Computed values

Crystal	Space group	Case	Theory	Remark	Change in the relaxed work of separation per Bi atom (its segregation energy from the crystal to the new surface, negative if it embrittles) [eV]	Relative change in the relaxed work of separation (from the pure crystal's) [%]	Relaxed work of separation (both faces together) [J/m²]
Si	Fd-3m	cleavage through a sheet of Bi on Si sites in the (100) plane, 1.69 Bi per nm² or 1 per 4 primitive cells of the plane, neutral cell, cut between atomic planes 1.36 Å apart	PBEsol on rescaled r2SCAN geometries	not checked against measurements; may be of another magnetic state	-1.87	-18.9	2.17